When Hf2TiSe4Te2 [P3m1] (+1.6% biaxial strain in the (0001) plane) is calculated with rev-vdW-DF2, the energy relative to the unstrained structure is 4.254 meV/atom and the average in-plane stress (tensile positive) is 1.728 GPa. When PdCuIn [P3m1] (on the lattice of NiCuIn) is calculated with PBEsol, the N(E) within ~0.2 eV of EF is 0.318 states/eV per atom. We ran mBJ on magnesium tin nitride [P3m1] (remark: doubtful) and found that its mh* (harmonic average over directions) is 0.744 m₀. We ran PBE+D3(BJ) on β-Bi2Pd (-2.4% biaxial strain in the (001) plane) (remark: without LO-TO splitting) and found that its highest Γ-point phonon frequency is 112 1/cm.